Computed values

RuTi (Pm-3m), interstitial F, under 1 bar of F2, if no compound forms by RPBE on rescaled r²SCAN geometries (remark: not checked against measurements) → log10 of the fluorine solubility (atoms per host atom) at 100 °C -19.6, log10 of the fluorine solubility (atoms per host atom) at 400 °C -12.5, log10 of the fluorine solubility (atoms per host atom) at 800 °C -9.1
wurtzite zinc(II) oxide, Mg–Al complex (Mg_Zn–Al_Zn), charge +1, Cs symmetry, local vibrational mode: the 6th highest of 9, in a phonon gap by r²SCAN (remark: its lab check passed, but had no case like this) → harmonic vibrational frequency 314 cm^-1, ω_harm (²⁶Mg substituted for ²⁴Mg at the defect Mg) 310 cm^-1
gaseous RuO(CH3)Cp(CO) by PW6B95-D3(BJ)//ωB97X-D3(BJ) (remark: the singlet is spin-contaminated, so the true gap may be twice this) → ΔEST (singlet minus triplet) 10.9 kJ/mol
m-hafnium dioxide, Ti–Sc complex (Ti_Hf–Sc_Hf), charge 0, spin 1/2, about C1 symmetry, nucleus: Hf with 7 O at 2.03 to 2.22 Å, 2.15 Å from the atom with the most spin by PBEsol on HSE06 geometries (remark: a lower, rearranged state exists) → net unpaired spin inside the atomic Voronoi polyhedron -0.009 electrons
elementary step cyclo[CH2CH2CH2CHCH]* → cyclo[CH2CH2CHCHCH]* + H* on the Si/Ti-terminated Ti5Si3(0001) surface by rev-vdW-DF2 (remark: not checked against measurements; the program warned about an electronic state) → ΔE of reaction with adsorbates at infinite separation -0.85 eV
a-InZnO (In:Zn = 5:1), O atom (bonded to 4 In; 2.78 Å from the defect) at an O vacancy holding two H (charge 0; as two H on metals; the missing O was bonded to 2 In and 1 Zn; nearest metals Zn at 1.9 Å, In at 2.2 Å, In at 2.4 Å, Zn at 3.2 Å and In at 3.4 Å) by HSE06 on r²SCAN geometries (remark: such values missed their lab check; a learned potential made the glass; the structure isn't a minimum in HSE06) → ¹⁷O NMR quadrupolar coupling parameter C_Q 1.79 MHz
MgZnO2 (Pmc21), Pt on Zn's site, an ordered alloy by HSE06 → maximum stable charge state 2 e
silanol-terminated SiO2 (α-cristobalite, (101) face) with 4.9 single ≡Si–OH sites per nm², I atom (bonded to Ga; accepting an H bond from O; one of 3 alike) of intact adsorbed GaI3, θ = 0.61 nm⁻² by r²SCAN ΔSCF on r²SCAN+rVV10 geometries (remark: its lab check passed, but had no case like this) → I 3d5/2 core-level binding energy (CLBE, from the surface's pre-adsorption vacuum level, aligned to one measured peak) 625.59 eV
transition state of the gas-phase insertion Pt(CH3)3Cp + SiF2 → Pt(SiF2CH3)(CH3)2Cp, reaction path with spin multiplicity 1 by ωB97X-D3(BJ) (remark: spin-contaminated) → absolute frequency of the imaginary mode 127 cm^-1, Hirshfeld partial charge summed over the first reactant's atoms 0.06 e, unsigned net spin population on reactant 1's atoms 0.57
amorphous In-Ga oxide (In:Ga = 1:1), O atom (bonded to 2 In and 2 Ga; 2.11 Å from the defect) at an O vacancy (charge +2; the missing O was bonded to 3 In and 1 Ga; nearest metals In at 2.0 Å, In at 2.1 Å, Ga at 2.3 Å, In at 2.5 Å and Ga at 3.3 Å) by LAK on r²SCAN geometries (remark: such values missed their lab check; a learned potential made the glass) → ¹⁷O NMR quadrupolar coupling parameter C_Q -1.77 MHz
reaction Ru(chd)(CO)3* → Ru(CO)3* + chd* on Ru(10-15) precovered with 5.9 NH per nm², 1.69 nm² cell, chd: 1,3-cyclohexadiene by RPBE//rev-vdW-DF2 (remark: the layer rearranges into a higher form than its reference, and a lower one may exist; the search may have missed a lower arrangement of the layer; the clean surface was searched harder than the layer; DFT didn't follow the whole path; it binds differently on the clean surface; the clean surface's value is doubtful) → ETS(covered) − ETS(clean), both relative to the gas phase 2.12 eV
Ir(100) with adsorbed Ir(CH2CHCH2)(CO)2 by rev-vdW-DF2 → net Bader charge of the adsorbate -0.15 e, ΔΦ_ads at an area of 1.19 nm² per adsorbate -0.32 eV, highest harmonic wavenumber of the adsorbate 3014 cm^-1
(10-10) surface of β-phase Si3N4, originally clean, then O-substituted (2 N replaced by 3 O, 3.0 per nm²), recoil ejection of Si from the surface, outward kick perpendicular to the surface on the Si atom (1 Si-N plus 3 Si-O surface bonds, 1.04 Å below the top atom), 1.32 nm² supercell at 0 K by r²SCAN (remark: not checked against measurements) → energy to remove a neutral Si atom to infinity without relaxation 18.37 eV
Si42C10O64 model of amorphous silicon oxycarbide containing 9 at.% carbon and no hydrogen, reaction Si-C + H2S → Si-SH + H-C of one molecule with one Si-C bond, for cleavage of one typical Si–C bond of length 1.93 Å, Si center bound to 2 O and 2 C, departing C bound to 4 Si, angles at C of 108°, 111° and 127° to the bond by PBE0-D3(BJ) on r²SCAN+rVV10 geometries (remark: barely checked against measurements; the glass is a bond-switching model; probably about 0.2 eV too low, to judge by coupled cluster on molecules) → ETS (vs. free gas + empty glass) 2.81 eV, activation energy relative to the molecule's lowest-energy state next to the bond 3.29 eV
rutile (titania), Zn at the Ti position (Zn_Ti), charge -1, spin 1/2, about Cs symmetry, nucleus: O with 3 Ti at 1.93 to 2.00 Å, 2.72 Å from the atom with the most spin, mean of 2 alike by r²SCAN on HSE06 geometries (remark: this charge is never the stable one) → eQV_zz/h at the ¹⁷O nucleus 1.51 MHz, net unpaired spin inside the atomic Voronoi polyhedron 0.040 electrons
pristine (111) facet of Pt, ordered monolayer of the phosphonic acid C7H9O3P (R-PO(OH)2 → RPO3H* + ½ H2, R = benzyl), 5 molecules/nm², 2 per cell by rev-vdW-DF2 (remark: this kind of calculation missed its lab check) → height of the monolayer's topmost atom above that of the uncoated surface, excluding hydrogen atoms 8.4 Å
gas-phase dissociative electron attachment e⁻ + PdF(hfac) → Pd(hfac) + F⁻, hfac: hexafluoroacetylacetonato by B2GP-PLYP-D3(BJ)//ωB97X-D3(BJ) (remark: not checked against measurements) → thermodynamic threshold (T = 0 K) -0.28 eV
titanium disilicide (TiSi2) (Cmcm, no. 63), Mn at the Si position (Mn_Si), most stable of the symmetry-inequivalent sites by r²SCAN → partial charge on manganese from Bader analysis 0.28 e, atomic magnetic moment of manganese 3.43 μ_B, V_rel 1.7 Å³, closest Mn-Si contact 2.49 Å, closest Mn-Ti contact 2.72 Å
pristine aluminum (111) substrate, C atom (in CO; bonded to O, and to Al of the surface) of reacted CO2 (split into O (on Al) and CO (on Al)), θ = 0.91 nm⁻² by r²SCAN on r²SCAN+rVV10 geometries (remark: other products may be lower) → Bader atomic charge q(C) in the electronic ground state 0.68 e, Bader atomic charge q(C) in the core-hole final state, hole charge counted -0.01 e, adsorbate Bader electron gain in the core-hole state (overstates charge transfer) 1.13
gaseous SiF3Cl, name: chlorotrifluorosilane by G0W0@ωB97X-D3(BJ)//ωB97X-D3(BJ) → binding energy of occupied level 1, counted from the highest, with levels of like energy grouped 13.4 eV, binding energy of occupied level 2, counted from the highest, with levels of like energy grouped 15.4 eV, binding energy of occupied level 3, counted from the highest, with levels of like energy grouped 16.2 eV, binding energy of occupied level 4, counted from the highest, with levels of like energy grouped 16.8 eV, binding energy of occupied level 5, counted from the highest, with levels of like energy grouped 17.4 eV, binding energy of occupied level 6, counted from the highest, with levels of like energy grouped 18.2 eV
amorphous In-Ga-Zn oxide (In:Ga:Zn = 1:3:6), Zn atom (bonded to 4 O at 1.92 to 2.00 Å) (the lower in coupling of 2 such), defect-free, quenched sample 6 by HSE06 on r²SCAN geometries (remark: such values missed their lab check; a learned potential made the glass) → electric quadrupole interaction constant C_Q(⁶⁷Zn) -16.6 MHz
MgCl2(10-14), top Mg atom (originally bonded to 5 Cl) carrying 1 dmpe (dmpe = 1,2-bis(dimethylphosphino)ethane), 1.56 nm² cell by r²SCAN+rVV10 → QTAIM charge of the Mg atom 1.73 e, total net charge on the ligands (Bader) 0.05 e, outward atomic displacement of Mg 0.23 Å, shortest magnesium–surface bond length 2.42 Å, number of surface bonds retained by the Mg atom 5
amorphous Si2N2O with 1.7 NH2, 3.4 OH and 3.4 NH per nm², etch step (*NH)(*O)Si(OH)2 + H2O(g) → (*O)Si(OH)3 + *NH2 (H2O breaking the Si-N back bond, with a neighbouring group of the surface as the proton's relay; once the site has reacted with 1 H2O), at the Si that starts bonded to O at 1.62, O at 1.63, O at 1.66 and N at 1.71 Å, whose 1.71 Å bond breaks, 1.18 nm² cell by r²SCAN+rVV10 (remark: one patch of a glass that a learned potential made; one site of one small amorphous model; the surface is metastable, as it has a lower form) → barrier ZPE correction (referenced to the adsorbed initial state) -0.04 eV, vibrational zero-point correction to the saddle-point energy relative to the infinitely separated reactants 0.05 eV, ZPE correction to E_ads (before reaction) 0.09 eV
a shorted capacitor of tetragonal (P42/nmc) ZrO2 (100) between O-ended RuO2(100) electrodes, 8 cation planes thick, clamped to the polar phase's lattice, pseudocubic indices, fourfold axis in the plane along the polar phase's long axis, rutile RuO2 strained to fit the film, single domain by TASK on r²SCAN+rVV10 geometries (remark: not checked against measurements; an electrode reconstructed; an interface reacted; sensitive to spin) → through-thickness electric field in the film (absolute value) 0.0 MV/cm
reaction Co(iPr-amd)2* → Co(iPr-amd)* + iPr-amd* on Si-terminated CoSi2(111), iPr-amd: N,N'-diisopropylacetamidinate by harmonic transition-state theory on r²SCAN+rVV10//rev-vdW-DF2 (remark: the same calculation in rev-vdW-DF2 missed its lab check on barriers; may be bound too weakly, as this method favours another spin) → log10 k_fwd (s⁻¹) at 200 °C 7.7, log10 k_fwd (s⁻¹) at 300 °C 8.5, log10 k_fwd (s⁻¹) at 400 °C 9.1, log10 of the reverse rate coefficient in s⁻¹ per surface site at 300 °C, for unit coverages of the reacting species -12.1
Si(001)-(2×1) with SB steps having rebonded edges and H passivation away from the reaction site, reaction In(CH3)3(g) → In(CH3)2* + CH3* (dissociative adsorption) at two neighbouring rebonded atoms at a step's foot (bare Si and bare Si), periodic surface cell, 4.73 nm² by transition-state theory on rev-vdW-DF2//r²SCAN+rVV10 (remark: r2SCAN+rVV10 missed its lab check on barriers; a barrierless path may exist; a lower path may exist) → log10[k(1000 °C)/s⁻¹], starting from the adsorbed state 11.5
monoclinic zirconium oxide (P2_1/c, no. 14), Y–N complex (Y_Zr–N_O), charge +4, at a 3-fold site of O, C1 symmetry, local vibrational mode: the 2nd highest of 3, mainly a stretch of O-N by PBEsol at r²SCAN's lattice (remark: its lab check passed, but had no case like this; the structure may be metastable in r2SCAN) → harmonic vibrational frequency 1199 cm^-1
hydroxylated α-Al2O3(0001) surface bearing 15.3 bridging OH per nm², reaction O-H* + InMe2(dmp) → O-InMe(dmp)* + CH4 (first ligand exchange; dmp = 3-dimethylaminopropyl), slab area 1.37 nm² per cell by transition-state theory on HSE06-D3(BJ)//r²SCAN+rVV10 (remark: r2SCAN+rVV10 missed its lab check on barriers) → base-10 log of the elementary-step rate constant, in s⁻¹, from the adsorbed initial state at 100 °C -0.8, base-10 log of the elementary-step rate constant, in s⁻¹, from the adsorbed initial state at 200 °C 2.0, base-10 log of the elementary-step rate constant, in s⁻¹, from the adsorbed initial state at 300 °C 3.8, base-10 log of the elementary-step rate constant, in s⁻¹, from the adsorbed initial state at 400 °C 5.1
zincblende indium(III) phosphide (F-43m, no. 216), H–vacancy complex (H_i–V_P), C3v-symmetric defect, net charge +2 by RPBE at r²SCAN's lattice → bond length r(H–In) at the defect centre (64-site cell, one-point Brillouin-zone sampling) 1.850 Å
pristine (111) facet of Ni, ordered monolayer of the alcohol C10H5F17O (R-OH → RO* + ½ H2, R = 1H,1H,2H,2H-perfluorodecyl) by BEEF-vdW on rev-vdW-DF2 geometries (remark: this kind of calculation missed its lab check) → energetically most favorable coverage on a per-molecule basis (out of 2.4, 2.75 and 3.21) 2.75 molecules/nm²
amorphous LaAlO3, reaction Al-O + HCl → Al-Cl + H-O of one molecule with one Al-O bond, at one 1.79 Å bond picked as typical, with the attacked Al bonded to 4 O, and the leaving O to 2 Al and 1 La at angles of 93° and 126° to the bond by r²SCAN+rVV10 (remark: a learned potential made the glass; other bonds change too; the molecule falls apart with no barrier; the attacked bond doesn't fully break) → zero-point energy correction to the reaction energy (relative to the free gas and the empty glass) 0.16 eV
bare AlN(10-10), surface N atom (bonded to 3 Al, and to Si of the adsorbate; 0.2 Å above the adsorbate-free surface's top heavy atom) beside reacted SiHCl3 (split into Cl2HSi (on Al and N) and Cl (on Al)), coverage 1.08 per nm² by HSE06 ΔSCF on r²SCAN+rVV10 geometries (remark: its lab check passed, but had no case like this; other products may be lower) → N 1s core-level binding energy (CLBE, from the surface's pre-adsorption vacuum level, aligned to one measured peak) 402.53 eV, N 1s binding energy shift relative to the substrate peak 1.41 eV